monoclinic Ga2O3, sulfur replacing oxygen (SO), charge +3, spin 1/2, on the O site with 3 Ga at a mean 1.91 Å, about C1 symmetry, nucleus: Ga with 5 O at 1.88 to 2.03 Å, 2.92 Å from the atom with the most spin
functional: DD-PBE0 on HSE06 geometries
remark: this charge is never the stable one; the isotropic part lacks core polarization
isotropic ⁶⁹Ga hyperfine coupling a: -19.9 MHz
axial ⁶⁹Ga hyperfine coupling b (A∥ = a + 2b): 1.08 MHz

hexagonal GaN, gold at an interstitial site (Au_i), charge 0, spin 1/2, about C1 symmetry, nucleus: Ga with 4 N at 1.93 to 1.95 Å, 4.92 Å from the atom with the most spin
functional: PBEsol on HSE06 geometries
remark: the isotropic part lacks core polarization
isotropic ⁶⁹Ga hyperfine coupling a: 103 MHz
axial ⁶⁹Ga hyperfine coupling b (A∥ = a + 2b): 3.86 MHz

zincblende GaAs in F-43m, no. 216, nitrogen–sulfur defect pair (NAs–SAs), charge 0, spin 1/2, about Cs symmetry, nucleus: Ga with 4 As at 2.45 to 2.47 Å, 7.57 Å from the atom with the most spin
functional: DD-PBE0 on HSE06 geometries
remark: this charge is never the stable one; probably depends on the cell's size; rough, as it's sensitive to the k-mesh; the isotropic part lacks core polarization
isotropic ⁶⁹Ga hyperfine coupling a: 103 MHz
axial ⁶⁹Ga hyperfine coupling b (A∥ = a + 2b): 1.80 MHz